Calculated properties

GdInBr6 [C2]
functional: r²SCAN+rVV10
magnetic moment: 0.9 μB per atom